crystal, symmetry, system, method, remark, result
tetragonal Nb2FePtSn2, I-42d, (100) in-plane biaxial strain of +3%, r2SCANh, -, calculated direct band gap 1.344 eV; E_strain 30.86 meV/atom; mean biaxial stress (tension positive) 8.522 GPa
orthorhombic BaAl2Se4, Cccm, -, PET-OMat-S (machine-learned potential), -, heat of formation -1.31 eV/atom
SiO2, C2221, +2.4% shear strain between [100] and [010], non-SCC DFTB (tight binding), -, E_strain 0.577 meV/atom; shearing stress (τ) 0.556 GPa
tetragonal Mn3NiN, P-4m2, -, MACE-MPA-0 (machine-learned potential), doubtful, bulk modulus K 108 GPa
CuIn3P2S2, P-4m2, -, PET-OMat-S (machine-learned potential), -, "elastic modulus C44 38.02 GPa; Poisson's ratio (Voigt–Reuss–Hill average) 0.300; longitudinal sound velocity vl (polycrystalline) 4.615 km/s; speed of sound (shear waves, polycrystal) 2.467 km/s; Debye temperature ΘD from the average sound velocity 284.4 K"
trigonal P2Se3, P-3m1, -, rev-vdW-DF2, -, Voigt–Reuss–Hill shear modulus 22.97 GPa; aggregate Young's modulus Y (VRH) 58.26 GPa; elastic modulus C11 117.7 GPa; elastic modulus C12 30.05 GPa; elastic modulus C13 16.84 GPa
monoclinic Zn6Te5S, Cm, (001) in-plane biaxial strain of +1%, r2SCAN+D3(BJ), -, longest center-to-vertex distance in the Te coordination polyhedron 2.826 Å; out-of-plane strain ε⊥ for the (001) orientation -0.676 %
monoclinic Ni4AgSb, C2/m, -, r2SCAN+rVV10, -, heat of formation 0.10 eV/atom
orthorhombic K2Li2TiTe4, C222, -, rev-vdW-DF2, -, average volume per atom 32.6 Å3/atom
trigonal Pb2SnS3, P-3m1, -, PBEsol, -, Voigt–Reuss–Hill shear modulus 33.36 GPa; aggregate Young's modulus Y (VRH) 84.42 GPa; elastic modulus C11 102.2 GPa; elastic modulus C12 30.77 GPa; elastic modulus C13 46.70 GPa; elastic modulus C33 86.56 GPa
tetragonal LiBiTi2O6, P4mm, -, vdW-DF3-opt1, -, calculated bandgap 2.49 eV
rhombohedral RbCd2BO3BrCl, R3, -, Hartree-Fock, -, average volume per atom 28.4 Å3/atom